Within r2SCAN+SOC, the (11-20) surface of RbAlSbH (space group R3m) (4.4 Å film) (remark: doubtful: it includes the strain energy of another functional's geometry) is found to have a surface energy of 0.36 J/m2.
Aluminum at the boron position in LaIr₄B₄ (space group P4₂/n) (1 of 16 replaced) was studied in r²SCAN, where its substitution energy equals 0.51 eV.
Within r²SCAN, a neutral Al vacancy (site 2 of 3) in In3Al3N5P (space group Cm) (36-atom cell, from the pure elements) is found to have a defect formation energy of 5.43 eV.
Within r²SCAN, tungsten at the molybdenum position (site 2 of 3) in Mo₅Ir₄Rh (space group P4/mmm) (4% W-doped) is found to have a density of states within about 0.4 eV of the Fermi level of 0.559 states/eV per atom.
wurtzite AlAs (space group P63mc) was studied in GFN1-xTB (tight binding), where its shear modulus (Hill average) equals 27.53 GPa, its Young's modulus (Hill average) equals 72.69 GPa, its elastic constant C11 equals 106.5 GPa, its elastic constant C12 equals 54.29 GPa, its elastic constant C13 equals 37.78 GPa and its elastic constant C33 equals 134.4 GPa. Measurements on AlAs (F-43m) find a shear modulus of 44 GPa and a Young's modulus of 116 GPa.
Within HSE06, InAlGaAs₂Sb (space group P1) is found to have an energy of formation of -0.39 eV/atom.
Hf₃Te₂ (space group I4/mmm) was studied in rVV10, where its density of states within about 0.4 eV of the Fermi level equals 0.638 states/eV per atom.
Within HISS, a (010) film of Tl4InI5 (about 10 Å thick, with Na for the outermost In) is found to have an electron affinity of 2.76 eV.